Simulation summary

Within r2SCAN meta-GGA, TlAsF6 (thallium hexafluoroarsenate) [R-3] is found to have a mean on site force constant (Tl) of 25 N/m, a mean on site force constant (As) of 819 N/m and a mean on site force constant (F) of 180 N/m.